DFT results

compound  system  method  remark  E(substitutional S) − E(most stable S state there) [eV]  relative energy of the substitutional S–vacancy pair on Cu sites, referenced to the most stable S state there [eV]
S diffusion along the coincidence interface of Cu(111) with Ta-terminated trigonal Ta2N(0001)  13:9 surface unit cells, twist angle 13.9°, in-plane strain in Ta2N of -1.2% and -1.2%  DFT (PBEsol)  the same calculation in r2SCAN missed its lab check; an idealized interface  0.08  0.00